Within r²SCAN+rVV10, MAX-phase Ti<sub>2</sub>GaN is found to have an elastic constant C<sub>33</sub> of 310 GPa, an elastic constant C<sub>44</sub> of 134 GPa and an elastic constant C<sub>66</sub> of 125 GPa.

Within r²SCAN0, BiMn<sub>2</sub>O<sub>5</sub> in #55 is found to have an elastic constant C<sub>33</sub> of 310 GPa, an elastic constant C<sub>44</sub> of 86.7 GPa and an elastic constant C<sub>66</sub> of 76.5 GPa.